| Formula | Case | Method | Remark | Net Mo growth per cycle (200 °C) [atoms/nm²] |
|---|---|---|---|---|
| Mo thermal ALD on Mo(110) with MoI₄ as the precursor and CH₃CH(CH₃)OH as the co-reactant | doses: 10 Pa for 2 s then 100 Pa for 10 s, with 5 s purges | a mean-field microkinetic model on optB88-vdW//rev-vdW-DF2 (worse than guessing on published processes) | this model missed its lab check; no growth of Mo; that may be false, as this functional puts deposition too far uphill | 0.0077 |